DFT results

| crystal | case | method | remark | W Bader charge (ground state) [e] | W Bader charge (core-hole state, incl. hole charge) [e] | initial-state W 4f7/2 CLS range over like atoms (max − min) [eV] |
|---|---|---|---|---|---|---|
| clean (110) surface of tungsten | surface W atom (bonded to 10 W, and to Cl of the adsorbate; level with the adsorbate-free surface's top heavy atom; one of 9 alike) beside the adsorbed product of the step MoCl5 → MoCl4* + Cl*, coverage 0.88 × 10¹⁴ cm⁻² | r²SCAN on r²SCAN+rVV10 geometries | the product may have lower forms | 0.12 | -0.45 | 0.26 |